Calculated properties

Calculations on MoWSe6 (C2/m) with HSE yield an E_mix (ref. WSe3 and MoSe3, both Im-3) of 1.493 meV per atom.